First-principles data

(1 0 4)-oriented Ta3Re4Al surface [I4/mmm, No. 139]; GGA-PBEsol; work function 4.36 eV
(10-14)-oriented FeTa2N3 surface [P63/mmc, No. 194]; r²SCAN; work function 4.11 eV
(10-10)-oriented MgTaAs2 surface [P63/mmc, No. 194]; r²SCAN; work function 4.51 eV
(1 1 0)-oriented Ag7MnO12 surface [F-43m, No. 216], ISPIN = 1; r²SCAN; work function 5.92 eV
TaIr2AlSb2 [I-42d], (102) surface; r2SCAN+rVV10; work function 4.57 eV
(0 1 0)-oriented LiGeB6 surface [Cmce, No. 64]; r²SCAN; work function 4.72 eV
(10-14)-oriented Ti3VO6 surface [R-3, No. 148]; r²SCAN; work function 3.12 eV
NiAg2Sn3 [P63/mmc], (21-30) surface, no spin; r2SCAN+rVV10; work function 4.43 eV
(0001)-oriented Nb3C2HS surface [P-3m1, No. 164]; r²SCAN; work function 6.20 eV
(3 1 0)-oriented Os3AsP5 surface [Pmn21, No. 31]; r2SCAN+rVV10; work function 5.11 eV
(0001)-oriented ZnTa3S6 surface [P63/mcm, No. 193]; GGA-PBEsol; work function 4.57 eV
(0001)-oriented CsYSc2Te4 surface [R-3m, No. 166]; r²SCAN; work function 1.69 eV
(2-1-12)-oriented CaRh3Te6 surface [P-31m, No. 162]; r²SCAN; work function 4.66 eV
(2 1 1)-oriented ZrMnAl surface [Imma, No. 74]; r²SCAN; work function 3.92 eV
(1 1 0)-oriented LaRu2SbN surface [Cmcm, No. 63]; r²SCAN; work function 2.72 eV
CsSc3Te4 [R-3m], (0001) surface; r²SCAN; work function 1.69 eV
MnFe2Al2 [Cmmm], (010) surface; r²SCAN; work function 4.30 eV
(5-4-13)-oriented Fe8Ga surface [R-3, No. 148]; r²SCAN; work function 4.07 eV
(0 0 1)-oriented Th4ZrAgIn2 surface [I4/mcm, No. 140]; r²SCAN; work function 3.48 eV
(2 1 1)-oriented L12 PaIr3 surface; r²SCAN; work function 4.08 eV
(1 3 1)-oriented BaIrSb2 surface [Cmcm, No. 63]; r2SCAN+rVV10; work function 3.76 eV
(1 1 3)-oriented Fe3NiAl4 surface [P4/mmm, No. 123]; r²SCAN; work function 4.40 eV
Sc2Zr2N3 [C2/m], (201) surface; r²SCAN; work function 3.23 eV
(3 1 0)-oriented HfZr4N4 surface [I4/m, No. 87]; r²SCAN; work function 2.66 eV
(0 1 0)-oriented Ni2PtGa3 surface [P212121, No. 19], ISPIN = 1; r²SCAN; work function 4.53 eV
(1 1 0)-oriented TiNbMo surface [I4mm, No. 107]; r²SCAN; work function 4.55 eV
(0001)-oriented Bi3Te2Se surface [P-3m1, No. 164]; r2SCAN+D4; work function 4.49 eV
Ni3GeN [Cmcm], (130) surface, no spin; GGA-PBEsol; work function 4.65 eV
(1 1 8)-oriented Ti3AlGeSi4 surface [I41/amd, No. 141]; r²SCAN; work function 4.28 eV
CaNiSi [Pnma], (101) surface, no spin; GGA-PBEsol; work function 2.44 eV
MgPt2Sn3 [P-4m2], (100) surface; r²SCAN; work function 4.47 eV
(11-24)-oriented Sc3Ni7B2 surface [P63/mmc, No. 194], ISPIN = 1; r²SCAN; work function 4.07 eV